Computed values

Ti2VCu3 in P3m1, no. 156, 8 GPa by LDA => a 2.528 Å, lattice constant c 13.14 Å, ρ 7.700 g cm⁻³, mean NN distance 2.511 Å, shortest center-to-vertex distance in the Ti coordination polyhedron 2.528 Å, maximum first-shell bond length around titanium 2.786 Å
Sr6GaP5 in P63/mcm, no. 193 by PBEsol => calculated lowest direct band-gap energy E_dir 1.084 eV
VS2 (vanadium disulfide), freestanding sheet by MS2 => ionization potential (IP) 6.20 eV
TaVN2 in P-6, no. 174, 1.5 GPa by r2SCAN => DOS within ~0.4 eV of E_F 0.223 states/eV per atom
Al2Ge4O11 in P-1, -0.5% uniaxial strain along [010] by r2SCAN+D3(BJ) => orientationally averaged effective hole mass (harmonic average) 3.237 mₑ, energy difference ΔE with respect to the unstrained lattice 0.141 meV per atom, axial stress under uniaxial loading (tensile positive) -0.502 GPa
Ru2WVO8 in Cmmm, no. 65 by SevenNet-l3i5 (machine-learned potential) => atomic volume 11.1 Å3/atom
Ti2CN in Pmmn, -0.8% uniaxial strain along [010] by r2SCAN => atomic volume 9.8 Å3/atom
α-NaAlO2 in R-3m, +1% uniaxial strain along [1-100] by PET-OMat-S (machine-learned potential) => energy difference ΔE with respect to the unstrained lattice 0.790 meV per atom, axial stress under uniaxial loading (tensile positive) 2.639 GPa
ZrGe2N4 in R3m by PBE => atomic volume 11.6 Å3/atom
TiTaRe2 in Pmmm, no. 47, under biaxial strain of +1% in the (010) plane by revPBE => calculated band gap 0.00 eV
CsLiZnF4 in P4/mmm, no. 123, 2 GPa by r2SCAN => orientationally averaged effective hole mass (harmonic average) 1.593 mₑ
Hf2ZrSiO8 in Pmm2 by GW (G₀W₀@PBE) => calculated band gap 3.11 eV